Simulation summary

[Sn(C5H7O2)(H2O)2]⁺(aq), distorted seesaw, singlet, ligand bound by 2 carbonyl O; ligand, in any protonation state: acetylacetonate | ωB97M-V/SMD//B3LYP-D4 with no outer waters | E(HOMO): -9.267 eV | LUMO level (possibly a diffuse orbital): 0.322 eV | continuum solvation energy: -256.3 kJ mol⁻¹ | μ about the COM: 3.83 D
clean (100)-oriented TiN surface, tricarbonyl(trimethylenemethane)ruthenium adsorbed on a full inhibitor layer of aniline (bound by aniline → C6H6N* + ½ H2; 4.5 per nm²), less one molecule per cell,, in-plane cell area 1.78 nm², pressure of the gas 10 Pa | transition-state theory on rev-vdW-DF2//r²SCAN+rVV10 (remark: not checked against measurements; with estimated vibrations) | base-10 logarithm of the equilibrium fractional coverage of the intact adsorbate at 250 °C, without reactions: -13.6
WSi2 (I4/mmm), Ag on Si's site | r2SCAN | q_Bader(Ag): -0.42 e | Ag magnetic moment: 0.0 μ_B | trace of the relaxation volume tensor: 6.7 Å^3 | shortest silver-silicon distance: 2.57 Å | shortest silver-tungsten distance: 2.70 Å
zinc-blende AlP, As in an interstitial position, under the most favourable growth conditions for the dopant, Δμ_As = 0 eV relative to the elemental phase | r²SCAN with HSE06 band edges (remark: a lower state may be missing; the guest may have taken a host atom's site; an unsure finite-size correction; not checked against measurements) | E_form at the VBM (q = +3): 1.92 eV
vacuum-separated Hf0.5Zr0.5O2 (001) slab containing 6 cation planes and constructed from the non-centrosymmetric orthorhombic structure (space group Pca2_1), polar axis c, Hf and Zr in alternate planes, 1×2 cell, with 2 × (OH⁻ added on the positive face and H⁺ added on the negative face), doped with 2 Y for Hf and 1 O vacancy per 53 Å² cell, dopants in the outermost cation layer at the polarization's positive face | r²SCAN+rVV10 (remark: not checked against measurements; includes a lasting rearrangement of the host) | doping reaction energy (reactant: bixbyite Y2O3, by-product: monoclinic HfO2): -0.292 eV per Y
hydroxylated monoclinic HfO2(-111), with 2.3 terminal OH and 2.3 bridging OH per nm², aniline adsorbed, 1.31 nm² cell | transition-state theory on r²SCAN+rVV10 (remark: not checked against measurements) | E_a(molecular desorption, 250 °C) in the Arrhenius rate law: 1.57 eV | log₁₀ of the Arrhenius prefactor for desorption of the intact molecule, in s⁻¹, at 250 °C: 18.1 | log10 of the molecular desorption rate constant in s⁻¹ at 150 °C: -0.6 | log10 of the molecular desorption rate constant in s⁻¹ at 250 °C: 3.0 | log10 of the molecular desorption rate constant in s⁻¹ at 350 °C: 5.4 | log10 of the molecular desorption rate constant in s⁻¹ at 450 °C: 7.1
a-Ta2O5 slab with 4.7 surface OH per nm², reaction O-H* + MoO2(acac)2 → O-MoO2(acac)* + Hacac (MoO2(acac)2 = bis(acetylacetonato)dioxomolybdenum), in-plane cell area 1.27 nm², pressure of the gas 10 Pa | transition-state theory on HSE06-D3(BJ)//r²SCAN+rVV10 (remark: not checked against measurements; one patch of a glass that a learned potential made; the slab has a lower form) | Arrhenius-form activation energy for release of the gaseous product from the surface at 250 °C: 1.02 eV | log10 of the first-order rate constant for desorption of the gaseous product in s⁻¹ at 250 °C: 8.7
clean Si(100)-p(2×2) with buckled dimers, surface Si atom (bonded to 3 Si, and to N of the adsorbate; 0.4 Å below the adsorbate-free surface's top heavy atom; one of 3 alike) beside reacted Sn(NMe2)4 (split into C6H18N3Sn (on Si) and C2H6N (on Si)), θ = 0.85 nm⁻² | HSE06 ΔSCF on r²SCAN+rVV10 geometries (remark: its lab check passed, but had no case like this; other products may be lower) | binding energy E_b of the silicon 2p3/2 level with respect to the vacuum level of the surface without adsorbates (calibrated to one measured line): 104.94 eV | XPS chemical shift of Si 2p3/2 from the substrate component: 0.65 eV